Computed values

crystal & space group & system & functional & remark & result \\
\hline
Pd$_{2}$Si & P-62m & diffusion of interstitial N, ∥ [001] (fastest axis), P_NH$_{3}$ = P_H$_{2}$ = 1 bar, dilute behavior assumed, formation of compound phases excluded & r2SCAN + harmonic transition-state theory & not checked against measurements; one saddle of the network is mostly a move of host atoms, with an assumed prefactor & log₁₀ of the permeability Φ (atoms m⁻¹ s⁻¹) at 100 °C -26.6; log₁₀ of the permeability Φ (atoms m⁻¹ s⁻¹) at 400 °C -4.3; log₁₀ of the permeability Φ (atoms m⁻¹ s⁻¹) at 800 °C 6.2 \\
W & Im-3m & diffusion of interstitial O, H$_{2}$O and H$_{2}$ partial pressures of 1 bar each, dilute-solution approximation, compound formation neglected & RPBE + harmonic transition-state theory on rescaled r2SCAN geometries and vibrations & the same calculation in r2SCAN missed its lab check on diffusivities & log₁₀ of the permeability Φ (atoms m⁻¹ s⁻¹) at 100 °C -28.1; log₁₀ of the permeability Φ (atoms m⁻¹ s⁻¹) at 400 °C -6.6; log₁₀ of the permeability Φ (atoms m⁻¹ s⁻¹) at 800 °C 3.6 \\
Cu & Fm-3m & N migration by the interstitial mechanism, under 1 bar of N2, as if the solution stayed dilute and no compound formed & r2SCAN+rVV10 + harmonic transition-state theory on rescaled r2SCAN geometries and vibrations & the same calculation in r2SCAN missed its lab check on diffusivities & log₁₀ of the permeability Φ (atoms m⁻¹ s⁻¹) at 100 °C -22.2; log₁₀ of the permeability Φ (atoms m⁻¹ s⁻¹) at 400 °C -3.8; log₁₀ of the permeability Φ (atoms m⁻¹ s⁻¹) at 800 °C 4.7 \\
Co & P6$_{3}$/mmc & diffusion of interstitial B, FM, fastest direction, parallel to the (001) plane, p(B$_{2}$H$_{6}$) = p(H$_{2}$) = 1 bar, dilute limit assumed, compound formation neglected & r2SCAN + harmonic transition-state theory on rescaled RPBE geometries and vibrations & the same calculation in RPBE missed its lab check on diffusivities; this functional tends to overestimate metals' moments; beyond the dilute limit, so only a formal value & log₁₀ of the permeability Φ (atoms m⁻¹ s⁻¹) at 400 °C 15.6; log₁₀ of the permeability Φ (atoms m⁻¹ s⁻¹) at 800 °C 20.5 \\
Pd & Fm-3m & diffusion of interstitial C, CH$_{4}$ and H$_{2}$ partial pressures of 1 bar each, dilute-solution approximation, compound formation neglected & PBEsol + harmonic transition-state theory on rescaled r2SCAN geometries and vibrations & the same calculation in r2SCAN missed its lab check on diffusivities; run without spin, though r2SCAN would give the crystal moments & log₁₀ of the permeability Φ (atoms m⁻¹ s⁻¹) at 100 °C -7.6; log₁₀ of the permeability Φ (atoms m⁻¹ s⁻¹) at 400 °C 8.2 \\
RuAl & Pm-3m & Ar migration by the interstitial mechanism, under 1 bar of Ar, as if the solution stayed dilute and no compound formed & PBEsol + harmonic transition-state theory on rescaled r2SCAN geometries and vibrations & not checked against measurements; the small cell strains the interstitial, raising its energy; the small cell strains the saddle, raising its energy; the barrier differs much at the rougher settings that chose the path; rough, as the barrier is comparable to kT & log₁₀ of the permeability Φ (atoms m⁻¹ s⁻¹) at 100 °C -138.2; log₁₀ of the permeability Φ (atoms m⁻¹ s⁻¹) at 400 °C -69.7; log₁₀ of the permeability Φ (atoms m⁻¹ s⁻¹) at 800 °C -37.9 \\
CoAl & Pm-3m & diffusion of interstitial F, HF and H$_{2}$ partial pressures of 1 bar each, dilute-solution approximation, compound formation neglected & r2SCAN+rVV10 + harmonic transition-state theory on rescaled r2SCAN geometries and vibrations & not checked against measurements; run without spin, though r2SCAN would give the crystal moments & log₁₀ of the permeability Φ (atoms m⁻¹ s⁻¹) at 100 °C -41.2; log₁₀ of the permeability Φ (atoms m⁻¹ s⁻¹) at 400 °C -14.8; log₁₀ of the permeability Φ (atoms m⁻¹ s⁻¹) at 800 °C -2.5 \\
RuSi & Pm-3m & diffusion of interstitial S, S$_{2}$ atmosphere at 1 bar, treated as a dilute solid solution with no compound precipitation & PBEsol + harmonic transition-state theory on rescaled r2SCAN geometries and vibrations & not checked against measurements; the small cell strains the interstitial, raising its energy; the small cell strains the saddle, raising its energy & log₁₀ of the permeability Φ (atoms m⁻¹ s⁻¹) at 100 °C -71.5; log₁₀ of the permeability Φ (atoms m⁻¹ s⁻¹) at 400 °C -31.9; log₁₀ of the permeability Φ (atoms m⁻¹ s⁻¹) at 800 °C -13.4 \\
Mo & Im-3m & diffusion of interstitial P, PH$_{3}$ and H$_{2}$ partial pressures of 1 bar each, dilute-solution approximation, compound formation neglected & RPBE + harmonic transition-state theory on rescaled r2SCAN geometries and vibrations & not checked against measurements; the barrier differs much at the rougher settings that chose the path & log₁₀ of the permeability Φ (atoms m⁻¹ s⁻¹) at 100 °C -32.0; log₁₀ of the permeability Φ (atoms m⁻¹ s⁻¹) at 400 °C -7.8; log₁₀ of the permeability Φ (atoms m⁻¹ s⁻¹) at 800 °C 3.5 \\
TiAl & P4/mmm & diffusion of interstitial O, fast-diffusion direction, little anisotropy, 1 bar O$_{2}$ atmosphere, dilute-limit model excluding compound formation & PBEsol + harmonic transition-state theory on rescaled r2SCAN geometries and vibrations & not checked against measurements; run without spin, though r2SCAN would give the crystal moments; a lower path may have been missed; reaching this path from the most stable site may cost more; beyond the dilute limit, so only a formal value & log₁₀ of the permeability Φ (atoms m⁻¹ s⁻¹) at 100 °C 51.6; log₁₀ of the permeability Φ (atoms m⁻¹ s⁻¹) at 400 °C 36.6; log₁₀ of the permeability Φ (atoms m⁻¹ s⁻¹) at 800 °C 29.7 \\
TaN & P-6m2 & diffusion of interstitial B, at rest B takes a site of N and pushes that atom out, in the fastest direction, within the (001) plane, under 1 bar each of B2H6 and H2, as if the solution stayed dilute and no compound formed & r2SCAN + harmonic transition-state theory & not checked against measurements; reaching this path from the most stable site may cost more & log₁₀ of the permeability Φ (atoms m⁻¹ s⁻¹) at 100 °C -54.6; log₁₀ of the permeability Φ (atoms m⁻¹ s⁻¹) at 400 °C -18.0; log₁₀ of the permeability Φ (atoms m⁻¹ s⁻¹) at 800 °C -0.9 \\
Ni$_{3}$Al & Pm-3m & diffusion of interstitial F, F$_{2}$ atmosphere at 1 bar, treated as a dilute solid solution with no compound precipitation & r2SCAN + harmonic transition-state theory & not checked against measurements; run without spin, though r2SCAN would give the crystal moments & log₁₀ of the permeability Φ (atoms m⁻¹ s⁻¹) at 100 °C 1.0; log₁₀ of the permeability Φ (atoms m⁻¹ s⁻¹) at 400 °C 8.7; log₁₀ of the permeability Φ (atoms m⁻¹ s⁻¹) at 800 °C 12.2 \\
CuAl$_{2}$ & I4/mcm & diffusion of interstitial N, ∥ [001] (fastest axis), P_N$_{2}$ = 1 bar, hypothetical dilute solid solution with no compound formed & PBEsol + harmonic transition-state theory on rescaled r2SCAN geometries and vibrations & not checked against measurements; beyond the dilute limit, so only a formal value & log₁₀ of the permeability Φ (atoms m⁻¹ s⁻¹) at 100 °C 14.4; log₁₀ of the permeability Φ (atoms m⁻¹ s⁻¹) at 400 °C 16.0; log₁₀ of the permeability Φ (atoms m⁻¹ s⁻¹) at 800 °C 16.9 \\
NiAl & Pm-3m & diffusion of interstitial Ar, Ar partial pressure 1 bar, ideal dilute solution model, compounds not considered & r2SCAN+rVV10 + harmonic transition-state theory on rescaled r2SCAN geometries and vibrations & not checked against measurements; the small cell strains the interstitial, raising its energy; the small cell strains the saddle, raising its energy & log₁₀ of the permeability Φ (atoms m⁻¹ s⁻¹) at 100 °C -145.1; log₁₀ of the permeability Φ (atoms m⁻¹ s⁻¹) at 400 °C -73.5; log₁₀ of the permeability Φ (atoms m⁻¹ s⁻¹) at 800 °C -40.3 \\
TiSi & Pnma & B migration by the interstitial mechanism, in the fastest direction, along [010], under 1 bar each of B2H6 and H2, as if the solution stayed dilute and no compound formed & r2SCAN+rVV10 + harmonic transition-state theory on rescaled r2SCAN geometries and vibrations & not checked against measurements & log₁₀ of the permeability Φ (atoms m⁻¹ s⁻¹) at 100 °C -13.4; log₁₀ of the permeability Φ (atoms m⁻¹ s⁻¹) at 400 °C 4.7 \\
TiSi$_{2}$ & Fddd & diffusion of interstitial B, a < b < c setting, along [010], where transport is fastest, in 1 bar B$_{2}$H$_{6}$ + 1 bar H$_{2}$, extrapolated from the dilute limit with compound formation ignored & r2SCAN + harmonic transition-state theory & not checked against measurements & log₁₀ of the permeability Φ (atoms m⁻¹ s⁻¹) at 100 °C -2.3 \\